DFT results

HSE06@PBE run on SnMgO2 [P4mm] finished: calculated Eg = 2.80 eV
PET-OMat-S (machine-learned potential) run on Ti2PdNiSi4 [Pm] finished: atomic volume = 14.3 Å^3/atom
DFT-PBE run on ordered AuAg2Cl2.5Br0.5 [P3m1] finished: atomic volume = 28.0 Å^3/atom
DFT-PBE run on GaSc3N4 [I4/mmm] finished: energy relative to the P4/mmm ordering = 14.46 meV atom⁻¹